Calculated properties

Formula & System & Theory & Remark & Result \\
\hline
a-Si₃N₄ with 4.3 NH₂/nm² and 4.3 NH/nm² & reaction N-H* + HfCpCl3 → N-Hf(C5H5)Cl2* + HCl (HfCpCl3 = trichloro(cyclopentadienyl)hafnium), 1.16 nm² cell & r2SCAN+rVV10 & its edge-sharing tetrahedra may be unusually reactive; one patch of a glass that a learned potential made; the slab has a lower form & length of the new Hf-N bond in the product 2.05 angstrom \\
AlN(0001), with NH2 on three in four of the top Al atoms and NH3 on the rest & reaction N-H* + HfI4 → N-HfI3* + HI, 1.00 nm² cell & r2SCAN+rVV10 & the polar slab has an unscreened field & length of the new Hf-N bond in the product 2.01 angstrom \\
NH₂-terminated α-cristobalite SiO₂(101) surface (4.9 groups per nm²) & reaction N-H* + Hf(NEtMe)4 → N-Hf(NEtMe)3* + HNEtMe (first ligand exchange), 1.63 nm² cell & r2SCAN+rVV10 & the surface is metastable, as it has a lower form & Hf-N bond length of the newly formed bond in the product 2.06 angstrom \\